Relaxed structures from a DFT study of interstitial H at the Si core of the 90° Shockley partial in SiC (F-43m)

They can include metastable forms and reference structures, such as a clean host or a free molecule. Learned potentials proposed many of the starting structures, and made any amorphous part.

The defect in the dipole's cell (C288HSi288, charge +1), relaxed in r2SCAN:
577
Lattice="15.0888 -15.1411 0.0158 16.9147 15.1411 -0.0209 0 0 12.3218" pbc="T T T"
C 12.054 -10.414 0.011
Si 13.835 -9.777 0.009
C 8.444 -7.879 0.017
C 13.824 -7.882 0.008
C 19.138 -7.872 0.006
Si 15.609 -7.254 0.007
Si 20.908 -7.257 0.005
C 15.647 -5.364 0.008
C 20.93 -5.385 0.01
Si 22.702 -4.788 0.025
Si 6.599 -4.697 0.01
Si 12.094 -4.717 0.003
Si 17.435 -4.735 0.006
C 22.754 -2.903 0.026
C 27.845 -2.918 0.008
C 6.521 -2.802 0.004
C 12.199 -2.825 0.002
C 17.542 -2.846 0.003
Si 2.865 -2.202 0.005
Si 14.041 -2.198 0.004
C 2.592 -0.314 0.011
C 14.304 -0.315 0.004
Si 6.039 0.365 -0.001
C 16.283 2.211 0
C 27.267 2.158 0.006
C 11.075 2.343 -0.004
Si 18.086 2.842 -0.004
Si 29.041 2.83 -0.007
Si 12.831 2.899 0.002
C 18.156 4.733 0.002
C 23.551 4.683 0.029
C 12.869 4.763 0.008
Si 25.352 5.331 0.005
Si 14.633 5.377 0.005
Si 19.953 5.354 0.006
C 9.341 7.238 0
C 14.637 7.253 0.008
C 19.968 7.253 0.003
Si 11.106 7.851 0.021
Si 16.401 7.886 0.001
Si 21.756 7.886 0.007
C 11.082 9.712 0.049
C 16.362 9.773 -0.003
C 21.73 9.789 -0.004
Si 12.827 10.354 0.007
Si 18.124 10.405 -0.008
C 18.025 12.295 -0.017
Si 14.468 12.906 -0.018
Si 10.926 0.499 0.14
Si 23.546 2.756 0.066
Si 24.524 -2.325 0.172
C 25.057 -0.501 0.607
Si 8.83 0.504 1.174
C 26.59 -0.495 1.317
C 13.05 -12.935 1.546
Si 14.809 -12.294 1.548
C 14.737 -10.406 1.549
C 20.03 -10.37 1.534
Si 16.503 -9.77 1.547
C 11.131 -7.885 1.548
C 16.492 -7.885 1.547
C 21.778 -7.89 1.543
Si 12.931 -7.254 1.549
Si 18.262 -7.251 1.546
C 12.968 -5.352 1.55
C 18.294 -5.37 1.546
C 7.551 -5.293 1.547
Si 20.069 -4.755 1.548
Si 9.37 -4.661 1.51
Si 14.775 -4.73 1.548
C 20.152 -2.872 1.542
C 9.413 -2.725 1.452
Si 11.349 -2.154 1.527
Si 16.702 -2.204 1.542
C 22.174 -0.383 1.491
C 16.942 -0.318 1.529
Si 3.422 0.344 1.533
Si 18.768 0.31 1.501
Si 30.167 0.311 1.51
C 3.254 2.23 1.529
C 13.655 2.22 1.543
C 18.965 2.199 1.53
C 8.455 2.311 1.471
Si 20.799 2.804 1.535
Si 4.974 2.91 1.504
Si 10.21 2.948 1.526
Si 15.434 2.851 1.542
C 15.499 4.736 1.544
C 20.849 4.71 1.544
C 26.245 4.668 1.54
C 10.222 4.792 1.542
Si 6.698 5.396 1.512
Si 11.994 5.381 1.547
Si 17.279 5.368 1.542
C 17.292 7.258 1.542
C 22.669 7.254 1.55
Si 13.749 7.872 1.549
Si 19.071 7.888 1.541
C 19.039 9.785 1.536
Si 15.461 10.393 1.537
Si 20.816 10.424 1.534
C 15.369 12.279 1.524
Si 17.104 12.928 1.522
C 16.883 14.821 1.515
Si 11.131 -9.804 1.552
Si 23.548 -7.296 1.553
Si 7.546 -7.231 1.559
C 23.543 -5.45 1.562
Si 25.292 -4.84 1.627
C 3.816 -2.819 1.553
C 14.883 -2.837 1.55
Si 21.927 -2.274 1.556
Si 26.965 -2.331 1.556
Si 5.596 -2.159 1.558
C 5.273 -0.27 1.566
C 11.778 -0.302 1.583
Si 13.52 0.329 1.558
Si 26.269 2.727 1.553
Si 22.656 5.328 1.568
C 11.99 7.241 1.559
C 13.713 9.748 1.55
C 25.264 -2.997 1.716
C 24.386 2.107 1.657
Si 23.922 0.231 1.871
C 9.143 -0.276 2.923
Si 8.614 -2.111 3.03
C 29.276 -0.337 3.011
Si 21.344 0.268 3.021
Si 27.399 0.264 2.964
Si 7.586 2.927 3.007
C 15.711 -12.926 3.088
Si 17.455 -12.282 3.091
C 12.051 -10.421 3.089
C 17.394 -10.402 3.087
Si 13.833 -9.782 3.088
Si 19.146 -9.758 3.082
C 8.443 -7.882 3.097
C 13.824 -7.887 3.087
C 19.132 -7.89 3.085
Si 15.608 -7.256 3.087
Si 20.896 -7.276 3.083
Si 10.238 -7.232 3.085
C 15.648 -5.366 3.086
C 20.905 -5.42 3.088
C 10.259 -5.3 3.073
Si 22.671 -4.848 3.094
Si 12.085 -4.705 3.089
Si 17.434 -4.736 3.085
Si 6.653 -4.639 3.092
C 22.678 -3.022 3.092
C 27.847 -2.905 3.103
C 12.169 -2.804 3.099
C 17.538 -2.849 3.083
C 6.646 -2.655 3.087
Si 2.86 -2.202 3.086
Si 14.032 -2.191 3.094
Si 19.33 -2.225 3.08
C 2.615 -0.305 3.084
C 14.305 -0.307 3.115
C 19.551 -0.336 3.059
Si 0.808 0.324 3.069
Si 10.918 0.349 3.084
Si 16.115 0.324 3.089
Si 5.771 0.514 3.138
C 11.027 2.238 3.063
C 16.291 2.212 3.081
C 21.662 2.156 3.098
C 27.243 2.163 3.065
C 5.821 2.336 3.069
Si 18.093 2.841 3.076
Si 29.03 2.819 3.06
Si 12.805 2.859 3.078
C 12.851 4.736 3.086
C 18.163 4.735 3.08
C 23.548 4.682 3.129
C 7.579 4.779 3.051
Si 25.353 5.328 3.087
Si 9.344 5.395 3.075
Si 14.625 5.364 3.084
Si 19.96 5.358 3.084
C 9.337 7.246 3.085
C 14.631 7.244 3.087
C 19.979 7.265 3.081
Si 11.108 7.845 3.104
Si 16.398 7.882 3.082
Si 21.773 7.904 3.085
C 11.09 9.696 3.131
C 16.359 9.769 3.077
C 21.763 9.832 3.075
Si 12.826 10.356 3.096
Si 18.122 10.404 3.074
C 18.023 12.295 3.064
Si 14.463 12.915 3.056
Si 23.535 2.757 3.187
Si 24.358 -2.35 3.269
H 7.198 0.187 3.397
C 23.846 -0.515 3.733
C 22.307 -0.504 4.406
Si 8.37 0.51 4.407
C 26.733 -0.382 4.549
C 13.036 -12.938 4.622
Si 14.804 -12.299 4.628
C 14.734 -10.409 4.629
C 20.029 -10.364 4.631
Si 11.149 -9.781 4.63
Si 16.501 -9.773 4.628
C 11.141 -7.872 4.624
C 16.489 -7.887 4.627
C 21.78 -7.886 4.624
Si 18.259 -7.255 4.625
Si 23.548 -7.285 4.641
Si 7.545 -7.233 4.637
Si 12.937 -7.249 4.626
C 12.974 -5.352 4.624
C 18.289 -5.377 4.626
C 23.545 -5.432 4.647
C 7.55 -5.297 4.632
Si 20.063 -4.768 4.625
Si 9.368 -4.67 4.626
Si 14.779 -4.73 4.626
C 20.138 -2.895 4.623
C 3.808 -2.828 4.622
C 14.89 -2.841 4.627
C 9.408 -2.737 4.627
Si 21.909 -2.33 4.614
Si 26.959 -2.274 4.633
Si 5.574 -2.152 4.623
Si 16.704 -2.205 4.624
C 16.945 -0.319 4.624
Si 18.748 0.314 4.606
Si 30.147 0.309 4.57
C 3.251 2.231 4.621
C 13.643 2.223 4.625
C 18.953 2.204 4.619
C 8.444 2.312 4.564
Si 15.432 2.849 4.62
Si 20.779 2.819 4.623
Si 26.339 2.807 4.638
Si 4.971 2.919 4.63
Si 10.22 2.914 4.601
C 15.497 4.735 4.624
C 20.842 4.72 4.628
C 26.28 4.712 4.622
C 10.217 4.768 4.612
Si 22.649 5.34 4.65
Si 6.699 5.398 4.598
Si 11.991 5.373 4.629
Si 17.279 5.365 4.621
C 11.988 7.235 4.641
C 17.292 7.256 4.621
C 22.666 7.26 4.631
Si 13.75 7.867 4.629
Si 19.072 7.886 4.621
C 13.716 9.74 4.629
C 19.038 9.781 4.613
Si 15.462 10.395 4.617
Si 20.814 10.42 4.613
C 15.368 12.285 4.602
Si 17.106 12.93 4.602
C 16.885 14.823 4.584
Si 25.302 -4.828 4.686
C 25.278 -2.977 4.741
Si 11.306 -2.157 4.656
C 5.164 -0.272 4.67
C 11.59 -0.268 4.7
Si 3.391 0.339 4.653
Si 13.456 0.343 4.654
C 24.558 2.141 4.742
Si 24.988 0.258 4.955
C 7.831 -0.29 5.977
Si 8.327 -2.161 6.104
C 19.638 -0.34 6.105
C 29.359 -0.34 6.126
Si 21.517 0.258 6.05
Si 27.565 0.263 6.082
C 21.693 2.157 6.14
C 5.876 2.264 6.145
Si 7.587 2.942 6.123
C 7.582 4.789 6.132
C 18.03 12.298 6.145
Si 14.469 12.907 6.144
C 15.707 -12.926 6.17
Si 17.452 -12.281 6.174
C 12.054 -10.414 6.172
C 17.394 -10.397 6.169
Si 13.835 -9.777 6.171
Si 19.145 -9.741 6.166
C 8.444 -7.879 6.178
C 13.824 -7.882 6.169
C 19.138 -7.871 6.165
Si 15.609 -7.254 6.169
Si 20.908 -7.256 6.165
Si 10.243 -7.242 6.166
C 15.647 -5.364 6.169
C 20.929 -5.384 6.169
C 10.274 -5.328 6.154
Si 22.702 -4.788 6.186
Si 6.6 -4.697 6.171
Si 12.094 -4.717 6.165
Si 17.435 -4.735 6.167
C 22.754 -2.903 6.187
C 27.845 -2.918 6.169
C 6.525 -2.798 6.164
C 12.199 -2.823 6.165
C 17.542 -2.846 6.164
Si 2.871 -2.2 6.173
Si 14.041 -2.198 6.167
Si 19.341 -2.222 6.156
C 2.612 -0.31 6.194
C 14.302 -0.314 6.17
Si 0.801 0.322 6.164
Si 16.103 0.323 6.156
Si 6.046 0.379 6.168
C 16.283 2.211 6.162
C 27.268 2.158 6.167
C 11.078 2.349 6.159
Si 18.086 2.843 6.158
Si 23.546 2.756 6.227
Si 29.041 2.83 6.155
Si 12.835 2.902 6.166
C 18.157 4.734 6.164
C 23.551 4.683 6.19
C 12.871 4.765 6.169
Si 25.352 5.331 6.166
Si 9.348 5.39 6.154
Si 14.635 5.379 6.166
Si 19.953 5.354 6.167
C 9.342 7.24 6.161
C 14.638 7.255 6.169
C 19.969 7.254 6.164
Si 11.106 7.852 6.183
Si 16.403 7.888 6.162
Si 21.757 7.887 6.168
C 11.082 9.713 6.21
C 16.364 9.774 6.158
C 21.732 9.792 6.157
Si 12.828 10.354 6.168
Si 18.127 10.407 6.154
Si 24.524 -2.325 6.333
Si 10.934 0.506 6.308
C 25.057 -0.501 6.768
Si 8.821 0.508 7.355
C 26.59 -0.494 7.478
C 9.412 -2.734 7.615
C 8.453 2.317 7.635
C 13.051 -12.935 7.707
Si 14.811 -12.294 7.711
C 14.738 -10.406 7.71
C 20.032 -10.367 7.693
Si 11.131 -9.804 7.713
Si 16.504 -9.77 7.71
C 11.131 -7.885 7.709
C 16.492 -7.885 7.708
C 21.778 -7.884 7.702
Si 12.931 -7.254 7.71
Si 18.262 -7.251 7.707
Si 23.548 -7.293 7.715
Si 7.545 -7.232 7.72
C 12.968 -5.352 7.711
C 18.295 -5.37 7.707
C 23.544 -5.447 7.722
C 7.55 -5.295 7.708
Si 20.07 -4.755 7.709
Si 9.37 -4.666 7.673
Si 14.775 -4.73 7.71
C 20.153 -2.871 7.703
C 3.825 -2.812 7.715
C 14.883 -2.837 7.712
Si 21.927 -2.274 7.717
Si 26.965 -2.33 7.717
Si 11.344 -2.154 7.692
Si 16.702 -2.205 7.703
Si 5.609 -2.146 7.727
C 22.174 -0.383 7.652
C 16.942 -0.319 7.691
Si 3.477 0.346 7.722
Si 13.51 0.329 7.724
Si 18.768 0.31 7.662
Si 30.169 0.312 7.671
C 3.261 2.23 7.692
C 13.652 2.22 7.706
C 18.965 2.199 7.692
Si 26.269 2.727 7.713
Si 20.799 2.804 7.696
Si 4.979 2.909 7.683
Si 15.432 2.851 7.705
Si 10.208 2.951 7.693
C 15.498 4.737 7.706
C 20.849 4.71 7.705
C 26.244 4.668 7.7
C 10.222 4.795 7.704
Si 22.656 5.328 7.729
Si 6.697 5.404 7.675
Si 11.994 5.382 7.709
Si 17.279 5.368 7.704
C 11.99 7.243 7.72
C 17.292 7.259 7.703
C 22.669 7.254 7.711
Si 13.75 7.873 7.71
Si 19.073 7.89 7.702
C 13.714 9.748 7.711
C 19.042 9.788 7.697
Si 15.462 10.394 7.698
Si 20.82 10.429 7.696
C 15.37 12.28 7.685
Si 17.106 12.929 7.684
C 16.884 14.821 7.677
Si 25.293 -4.839 7.788
C 5.343 -0.255 7.76
C 11.761 -0.3 7.757
C 24.386 2.107 7.818
C 25.264 -2.996 7.877
Si 23.922 0.231 8.032
C 9.098 -0.28 9.065
Si 27.399 0.264 9.124
C 15.714 -12.926 9.248
C 17.395 -10.402 9.248
Si 13.833 -9.781 9.249
Si 19.148 -9.758 9.244
C 13.824 -7.887 9.248
C 19.133 -7.889 9.246
Si 15.609 -7.256 9.248
Si 20.897 -7.275 9.245
Si 10.238 -7.232 9.247
C 15.648 -5.367 9.247
C 20.906 -5.419 9.249
C 10.258 -5.301 9.235
Si 17.435 -4.736 9.247
C 17.539 -2.849 9.244
Si 2.863 -2.2 9.247
Si 19.33 -2.225 9.241
Si 8.601 -2.109 9.188
C 2.622 -0.308 9.241
C 19.551 -0.337 9.22
C 29.275 -0.337 9.17
Si 0.817 0.323 9.227
Si 16.112 0.323 9.249
Si 21.345 0.267 9.182
C 11.019 2.236 9.225
C 16.29 2.211 9.242
C 27.243 2.164 9.226
C 5.825 2.35 9.229
Si 18.092 2.84 9.237
Si 29.03 2.82 9.221
Si 7.579 2.95 9.184
Si 12.796 2.856 9.241
C 12.849 4.734 9.247
C 18.162 4.735 9.241
C 7.582 4.8 9.208
Si 25.353 5.328 9.248
Si 9.345 5.401 9.239
Si 14.623 5.363 9.246
Si 19.959 5.357 9.245
C 14.63 7.244 9.248
C 9.34 7.251 9.247
C 19.978 7.264 9.242
Si 16.398 7.881 9.243
Si 21.772 7.904 9.246
C 16.36 9.769 9.238
C 21.763 9.83 9.236
Si 18.123 10.405 9.235
C 18.024 12.295 9.224
Si 14.463 12.916 9.216
Si 17.46 -12.284 9.252
C 12.05 -10.421 9.25
C 8.443 -7.882 9.258
Si 22.671 -4.847 9.256
Si 12.084 -4.705 9.25
Si 6.652 -4.64 9.254
C 22.678 -3.022 9.253
C 27.848 -2.905 9.264
C 12.167 -2.805 9.26
C 6.646 -2.667 9.251
Si 14.03 -2.192 9.255
C 14.301 -0.309 9.276
Si 10.874 0.347 9.261
C 21.662 2.156 9.259
Si 23.535 2.757 9.347
C 23.548 4.682 9.29
Si 11.109 7.847 9.266
C 11.091 9.698 9.292
Si 12.827 10.357 9.257
Si 24.358 -2.349 9.43
Si 6.015 0.501 9.371
C 23.846 -0.515 9.894
Si 8.107 0.51 10.421
C 22.307 -0.504 10.568
C 26.733 -0.381 10.709
Si 30.146 0.309 10.728
C 8.441 2.317 10.716
C 16.881 14.823 10.738
C 13.036 -12.938 10.782
Si 14.803 -12.299 10.786
C 14.734 -10.409 10.789
C 20.03 -10.365 10.793
Si 11.149 -9.781 10.791
Si 16.501 -9.773 10.788
C 11.141 -7.872 10.786
C 16.489 -7.887 10.788
C 21.78 -7.883 10.786
Si 18.259 -7.255 10.786
Si 23.549 -7.284 10.802
Si 7.544 -7.233 10.798
Si 12.936 -7.249 10.787
C 12.974 -5.352 10.785
C 18.289 -5.377 10.788
C 23.546 -5.431 10.808
C 7.55 -5.299 10.794
Si 20.063 -4.769 10.787
Si 25.302 -4.827 10.847
Si 9.365 -4.665 10.787
Si 14.778 -4.731 10.787
C 20.138 -2.896 10.785
C 3.805 -2.832 10.782
C 14.889 -2.842 10.787
C 9.402 -2.733 10.786
Si 21.909 -2.33 10.775
Si 26.959 -2.273 10.794
Si 11.3 -2.156 10.815
Si 16.704 -2.205 10.784
Si 5.571 -2.147 10.785
C 5.158 -0.283 10.831
C 16.945 -0.32 10.784
Si 3.411 0.336 10.797
Si 13.447 0.34 10.811
Si 18.748 0.314 10.766
C 3.252 2.229 10.781
C 13.64 2.221 10.785
C 18.953 2.204 10.78
Si 15.429 2.847 10.781
Si 20.779 2.818 10.784
Si 26.339 2.807 10.799
Si 4.975 2.911 10.779
Si 10.199 2.902 10.763
C 15.496 4.734 10.785
C 20.842 4.72 10.789
C 26.28 4.712 10.783
C 10.217 4.765 10.773
Si 22.649 5.34 10.811
Si 6.699 5.4 10.759
Si 11.987 5.37 10.79
Si 17.278 5.364 10.782
C 11.988 7.234 10.802
C 17.291 7.255 10.782
C 22.666 7.259 10.792
Si 13.749 7.866 10.79
Si 19.071 7.884 10.782
C 13.716 9.74 10.79
C 19.036 9.779 10.775
Si 15.461 10.394 10.777
Si 20.813 10.419 10.774
C 15.367 12.284 10.763
Si 17.105 12.93 10.76
C 25.279 -2.976 10.902
C 11.581 -0.271 10.86
C 24.558 2.141 10.903
Si 24.988 0.258 11.116
C 7.819 -0.282 12.141
Si 21.517 0.258 12.211
Si 27.565 0.263 12.243
C 15.704 -12.927 12.329
Si 17.449 -12.281 12.327
C 17.393 -10.397 12.329
Si 19.145 -9.742 12.324
Si 10.242 -7.24 12.327
C 10.273 -5.325 12.314
Si 19.341 -2.222 12.317
Si 8.318 -2.139 12.259
C 19.638 -0.34 12.266
C 29.359 -0.34 12.286
Si 0.792 0.322 12.316
Si 16.103 0.323 12.314
C 21.693 2.157 12.3
C 5.874 2.256 12.305
Si 7.59 2.932 12.265
C 7.581 4.785 12.294
Si 9.347 5.386 12.311
